EuBi2 (space group Cmcm) / r2SCAN+rVV10 / magnitude of ms(Eu) with SOC: 6.84 μ_B